DFT results

Calculations on In4As3S (I-42m) with r²SCAN+rVV10 yield an enthalpy of formation of -0.34 eV per atom.
With r²SCAN+rVV10, we obtain for Ta3AlC (No. 63) an enthalpy of formation of -0.52 eV per atom.